{"formula": "crystalline V3Hf electrode on a-HfO2, interfacial oxygen 7 nm⁻²", "xc": "r2SCAN with HSE06 band edges", "remark": "a learned potential made the glass; doubtful", "hole injection barrier [eV]": 4.271}
{"formula": "Pm-3m CoGa(111) on I4/mcm TlInSe2(100)", "xc": "r2SCAN+rVV10", "shortest distance across the interface [Å]": 2.29, "interface dipole [eV]": -0.61}
{"formula": "hexagonal Co(10-11)/wolframite-type NiWO4(010)", "xc": "r2SCAN+rVV10", "shortest distance across the interface [Å]": 1.93, "interface dipole [eV]": 0.32}
{"formula": "CrP2 on Ge(111)", "xc": "r2SCAN with HSE06 band edges", "remark": "this method failed its lab check", "electron injection barrier [eV]": 0.68, "hole injection barrier [eV]": -0.02}
{"formula": "cubic LaPb3(100)/HfO2(001) (Pbca)", "xc": "r2SCAN+rVV10", "remark": "this method failed a lab check: work of separation", "W_sep [J m⁻²]": 1.65}
{"formula": "Sr(111)/AlN(10−10)", "xc": "r2SCAN+rVV10 with HSE06 band edges", "electron injection barrier [eV]": 2.23}
{"formula": "Imma Ca3GeO(110) on Cccm SrGa2Te4(010)", "xc": "r2SCAN+rVV10 with HSE06 band edges", "barrier height for holes going from the film to the substrate [eV]": 1.11, "barrier height for electrons going from the substrate to the film [eV]": 0.87}
{"formula": "LaIr5 on 3C-SiC(110)", "xc": "r2SCAN with HSE06 band edges", "remark": "this method failed its lab check", "electron injection barrier [eV]": 0.88, "hole injection barrier [eV]": 1.34}
{"formula": "cubic Laves phase YPt2(100)/cubic ScAs(100)", "xc": "r2SCAN+rVV10", "W_sep [J m⁻²]": 2.31, "shortest distance across the interface [Å]": 2.67, "work function of the film minus that of the substrate [eV]": 0.11}
{"formula": "hexagonal Ta2GaC(0001)/rutile CoF2(101)", "xc": "r2SCAN+rVV10", "remark": "this method failed a lab check: work of separation", "W_sep [J m⁻²]": 2.32}
{"formula": "WS2 monolayer in contact with RhTe2", "xc": "r2SCAN+rVV10 with HSE06 band edges", "remark": "this method failed a lab check: a barrier's change between two contacts, against spectra", "electron injection barrier [eV]": 1.069, "hole injection barrier [eV]": 0.997}
{"formula": "RuAl(110)/tetragonal zirconia-type ZrO2(001)", "xc": "r2SCAN+rVV10", "interfacial spacing d [Å]": 1.64}
{"formula": "marcasite-type CuSe2(101)/cubic Ge(100)", "xc": "r2SCAN+rVV10", "remark": "this method failed a lab check: work of separation", "W_sep [J m⁻²]": 1.18}
{"formula": "YC2 on CdS(10-10)", "xc": "r2SCAN with HSE06 band edges", "remark": "this method failed its lab check", "electron injection barrier [eV]": 0.13, "hole injection barrier [eV]": 2.03}
{"formula": "cubic Ir(111)/cubic LaZn(111)", "xc": "r2SCAN+rVV10", "W_sep [J m⁻²]": 3.64, "shortest distance across the interface [Å]": 2.55, "work function of the film minus that of the substrate [eV]": 3.13}
{"formula": "fcc Pt(110)/chalcopyrite MgGeP2(110)", "xc": "r2SCAN+rVV10", "shortest distance across the interface [Å]": 2.24, "interface dipole [eV]": 0.85}